r2SCAN+rVV10 predicts that the reaction O-[C3H9Si]* + Ru(acac)3 → O-Ru(acac)2* + [C3H9Si]acac (Ru(acac)3 = tris(acetylacetonato)ruthenium) at a full inhibitor layer of (dimethylamino)trimethylsilane (bound by SiMe3(NMe2) + H* → SiC3H9* + C2H7N; 0.7 per nm²) on methylated a-SiO2 representing SiOCH, with surface densities of 2.8 nm⁻² for Si-CH3 and 1.4 nm⁻² for OH (1.45 nm² cell) (remark: not checked against measurements; a higher saddle may lie on the way; from a constrained structure, not a true saddle; one patch of a glass that a learned potential made; the slab may have a lower form) has a transition-state energy (relative to the separated reactants) of 1.67 eV.

rev-vdW-DF2//r2SCAN+rVV10 gives the reaction [CH3O3S]* + HfCl4 → Cl* + [CH3O3S]HfCl3* at a full inhibitor layer of methanesulfonic acid (bound by MeSO3H → CH3SO3* + ½ H2; 6.1 per nm²) on bare W(110) slab (1.48 nm² cell) (remark: not checked against measurements) a transition-state energy (relative to the separated reactants) of 1.78 eV and an activation barrier (from the adsorbed state) of 2.71 eV.

r2SCAN+rVV10 gives the reaction O-H* + MoCl5 → O-MoCl4* + HCl at a full inhibitor layer of aniline (bound by aniline + OH* → C6H6N* + H2O; 4.2 per nm²), less one molecule per cell, on a-HfO2 with an OH site density of 6.7 sites/nm² (1.19 nm² cell) (remark: not checked against measurements; one patch of a glass that a learned potential made) a transition-state energy (relative to the separated reactants) of -1.00 eV, an activation barrier (from the adsorbed state) of 0.86 eV and a shift of the transition-state energy by the inhibitor (inhibited less uninhibited surface, each at its best site) of 0.95 eV.

ωB97M-V//r2SCAN+rVV10 gives the reaction [C4H11O3Si]* + Ru(tmm)(CO)3 → [C4H11O3Si]Ru(tmm)(CO)2* + CO (Ru(tmm)(CO)3 = tricarbonyl(trimethylenemethane)ruthenium) at a full inhibitor layer of butyltrihydroxysilane (bound by Si(nBu)(OH)3 + NH2* → SiC4H11O3* + NH3; 3.4 per nm²) on amorphous Si3N4 with 4.3 NH2 and 4.3 NH per nm² (1.16 nm² cell) (remark: not checked against measurements; its edge-sharing tetrahedra may be unusually reactive; one patch of a glass that a learned potential made; the slab has a lower form) a transition-state energy (relative to the separated reactants) of 1.41 eV, an activation barrier (from the adsorbed state) of 2.03 eV, a reaction energy (from the separated reactants to the adsorbed products) of 0.89 eV and a reaction energy (from the separated reactants to the separated products) of 0.94 eV.

rev-vdW-DF2//r2SCAN+rVV10 gives the reaction [C4H10O3P]H* + Ru(EtCp)(dmpd) → [C4H10O3P]Ru(EtCp)* + Hdmpd (Ru(EtCp)(dmpd) = (2,4-dimethylpentadienyl)(ethylcyclopentadienyl)ruthenium) at a full inhibitor layer of butylphosphonic acid (bound by BuPO3H2 → PC4H10O3* + ½ H2; 5.7 per nm²), less one molecule per cell, on bare Ru(0001) slab (1.57 nm² cell) (remark: not checked against measurements; from a constrained structure, not a true saddle; the reference layer relaxed to a lower form) a transition-state energy (relative to the separated reactants) of 3.97 eV and an activation barrier (from the adsorbed state) of 4.48 eV.

r2SCAN+rVV10 gives the reaction [C6H6N]* + WCl5 → Cl* + [C6H6N]WCl4 at a full inhibitor layer of aniline (bound by aniline + OH* → C6H6N* + H2O; 4.5 per nm²), less one molecule per cell, on a-Al2O3 with an OH site density of 7.2 sites/nm² (1.11 nm² cell) (remark: not checked against measurements; one patch of a glass that a learned potential made; the slab has a lower form) a transition-state energy (relative to the separated reactants) of -0.16 eV, an activation barrier (from the adsorbed state) of 0.52 eV and a reaction energy (from the separated reactants to the separated products) of -0.50 eV.

r2SCAN+rVV10 predicts that the reaction Si-CH3 + HF → Si-F + CH4 of one molecule with one Si-CH3 bond in organosilicate glass (SiCOH) with CH3/Si = 1/3 (Si30C10O55H30 model) (at one 1.83 Å bond picked as typical, with the attacked Si bonded to 3 O and 1 C, and the leaving C to 3 H and 1 Si at angles of 110°, 110° and 112° to the bond) (remark: barely checked against measurements; the glass is a bond-switching model; probably about 0.2 eV too low, to judge by coupled cluster on molecules) has a transition-state energy (relative to the free gas and the empty glass) of 1.37 eV and an activation barrier (from the molecule's lowest state beside the bond) of 1.83 eV.